Simulation summary

orthorhombic Rb₂CrCl₅·H₂O [No. 62] | HSE06 | maximum absolute local magnetic moment on Cr (atomic-sphere integration) 2.55 μB
PdAuF6 [P-1] | HSE06 | maximum absolute local magnetic moment on Au (atomic-sphere integration) 0.59 μB